{"compound": "CaY2Te4", "space_group": "P2/m", "method": "r²SCAN", "E_form [eV per atom]": -1.75}
{"compound": "orthorhombic KH₂AsO₄", "method": "r²SCAN", "E_form [eV per atom]": -1.47, "lab value": "KH2AsO4 (I-42d): formation enthalpy = -1180.7 kJ/mol (298 K)"}
{"compound": "La12Ni6Zn", "space_group": "Im-3", "method": "r²SCAN", "E_form [eV per atom]": -0.23}
{"compound": "cubic HfAu₃Te₄", "space_group": "P4̄3m, no. 215", "method": "r2SCAN+rVV10", "E_form [eV per atom]": -0.35}
{"compound": "CaMn2Ge2", "space_group": "I4/mmm", "method": "r²SCAN", "E_form [eV per atom]": -0.52}
{"compound": "tetragonal Bi₂InBaLi", "space_group": "I4̄m2, no. 119", "method": "r2SCAN+rVV10", "E_form [eV per atom]": -0.72}
{"compound": "trigonal Pt₁₂Ca₂Si₇", "space_group": "P3̄, no. 147", "method": "r²SCAN", "E_form [eV per atom]": -0.89}
{"compound": "orthorhombic AgLi₃Se₂", "space_group": "Ibam, no. 72", "method": "r²SCAN", "E_form [eV per atom]": -1.09}
{"compound": "orthorhombic Ir₁₃Fe₃", "space_group": "Amm2, no. 38", "method": "r²SCAN", "E_form [eV per atom]": -0.06}
{"compound": "trigonal BaSiTeO₆", "space_group": "P312, no. 149", "method": "r²SCAN", "E_form [eV per atom]": -2.29}
{"compound": "FeCo5Ga4", "space_group": "P4/mmm", "method": "r²SCAN", "E_form [eV per atom]": -0.20}
{"compound": "orthorhombic GaIr₂B₂", "space_group": "Cmmm, no. 65", "system": "spin-restricted", "method": "r²SCAN", "E_form [eV per atom]": 0.10}
{"compound": "hexagonal Ga₂ZnCo₃", "space_group": "P6/mmm, no. 191", "method": "r²SCAN", "E_form [eV per atom]": -0.07}
{"compound": "hexagonal InIrEr", "space_group": "P6̄2m, no. 189", "method": "r²SCAN", "E_form [eV per atom]": -0.83}
{"compound": "hexagonal HfSi₂", "space_group": "P6₄22, no. 181", "method": "r²SCAN", "E_form [eV per atom]": -0.46}
{"compound": "WCoB", "space_group": "Pnma", "method": "r²SCAN", "E_form [eV per atom]": -0.37}